Crystal  Case  Functional  Remark  ΔE_rxn (separated reactants → adsorbed products) [eV]  net reaction energy with reactants and products at infinite separation [eV]  Product desorption energy [eV]
α-cristobalite SiO2(101) slab with 4.9 Si-H terminations per nm² of surface  reaction Si-H* + Hf(NEtMe)4 → Si-Hf(NEtMe)3* + HNEtMe (Hf(NEtMe)4 = tetrakis(ethylmethylamido)hafnium), slab cell with a surface area of 1.63 nm²  rev-vdW-DF2//r2SCAN+rVV10  not checked against measurements  0.22  0.45  0.23